* Sc₅Rh₂In₄(010) surface (Pbam, orthorhombic), top layer half a plane of Sc, then In: r2SCAN displacement of surface scandium atoms away from the middle of the slab -0.18 Å
* Ti₆C₅(001) surface (C2/m, monoclinic), top layer half a plane of C, then 3 Ti: r2SCAN displacement of surface carbon atoms away from the middle of the slab -0.24 Å
* BiCuPtS₃(001) surface (P2₁2₁2₁, orthorhombic), top layer Cu, then 2 S: r2SCAN displacement of surface copper atoms away from the middle of the slab -0.53 Å
* Ba₇Al(BO₃)₆(112̄0) surface (R3̄, rhombohedral), top layer half a plane of O, then Ba: r2SCAN displacement of surface oxygen atoms away from the middle of the slab 0.43 Å
* MoAs₂(001) surface (C2/m, monoclinic), top layer As, then Mo: r2SCAN displacement of surface arsenic atoms away from the middle of the slab -0.38 Å
* B₂AsP(110) surface (I4̄2d, tetragonal), top layer B₂AsP, then B₂AsP: r2SCAN displacement of surface boron atoms away from the middle of the slab -0.36 Å, displacement of surface arsenic atoms away from the middle of the slab 0.20 Å, displacement of surface phosphorus atoms away from the middle of the slab 0.10 Å
* Sc₆As₅Te(101̄) surface (C2/m, monoclinic), top layer Sc, then Sc₄As₅Te: r2SCAN displacement of surface scandium atoms away from the middle of the slab -0.17 Å
* La5Si3O13 (P63/m), (0001) surface, ending in La over 3 O: r2SCAN displacement of surface lanthanum atoms away from the middle of the slab -0.40 Å
* Mg3ZnSe4 (P-43m), (100) surface, ending in half a plane of Mg over 2 Se: r2SCAN+rVV10 displacement of surface magnesium atoms away from the middle of the slab -1.33 Å
* SrYAgTe₃(001) surface (Cmcm, orthorhombic), top layer half a plane of SrAgTe, then Te: r2SCAN+rVV10 displacement of surface strontium atoms away from the middle of the slab -0.67 Å, displacement of surface tellurium atoms away from the middle of the slab 0.28 Å, displacement of surface silver atoms away from the middle of the slab -0.33 Å
* BaTeF₆(010) surface (Fdd2, orthorhombic), top layer F, then F: r2SCAN displacement of surface fluorine atoms away from the middle of the slab 0.18 Å
* BaCr₂(P₂O₇)₂(001) surface (P1̄, triclinic), top layer O, then PO: r2SCAN+U displacement of surface oxygen atoms away from the middle of the slab 0.02 Å
* La2(HPO3)3·H2O (C2/c), (100) surface, ending in HO over H: r2SCAN displacement of surface oxygen atoms away from the middle of the slab -0.14 Å, displacement of surface hydrogen atoms away from the middle of the slab -0.23 Å
* Na₂CrO₄·4H₂O(011) surface (P2₁/c, monoclinic), top layer H, then half a plane of O, half a plane of O, H, NaH₂ and OH₂: r2SCAN displacement of surface hydrogen atoms away from the middle of the slab -0.09 Å
* Y6Pt13Ga4 (Im-3m), (211) surface, ending in half a plane of Ga over Y: r2SCAN displacement of surface gallium atoms away from the middle of the slab -0.15 Å
* double perovskite Ba2YBiO6 (Fm-3m), (110) surface, ending in half a plane of O over half a plane of O and Ba2YBiO2: r2SCAN displacement of surface oxygen atoms away from the middle of the slab -0.57 Å
* GdCo₂Si₂(101) surface (I4/mmm, tetragonal), top layer Si, then Co: r2SCAN displacement of surface silicon atoms away from the middle of the slab 0.04 Å
* Sr3In2Ge (Cmcm), (021) surface, ending in In over Sr and In: r2SCAN displacement of surface indium atoms away from the middle of the slab -0.04 Å
* Cs5Cd2Tl11 (Amm2), (010) surface, ending in half a plane of Cs over half a plane of Cs and 2 Tl: r2SCAN displacement of surface cesium atoms away from the middle of the slab -0.02 Å
* La₃SnO₆(101̄1) surface (R3̄, rhombohedral), top layer half a plane of Sn, then O: r2SCAN displacement of surface tin atoms away from the middle of the slab -0.20 Å
* La₂Zn₆Ge₃(101̄0) surface (P6̄2m, hexagonal), top layer Ge, then La: r2SCAN displacement of surface germanium atoms away from the middle of the slab 0.05 Å
* Ba2Cu2HfSe5 (C2/m), (31-1) surface, ending in Cu over Ba: r2SCAN+rVV10 displacement of surface copper atoms away from the middle of the slab -0.68 Å
* Fe₅Pt(110) surface (Cmmm, orthorhombic), top layer half a plane of Fe, then Fe and Fe: r2SCAN displacement of surface iron atoms away from the middle of the slab -0.33 Å
* Tm2ZnS4 (Pnma), (001) surface, ending in Zn over half a plane of S, S and 4 Tm: r2SCAN displacement of surface zinc atoms away from the middle of the slab -0.35 Å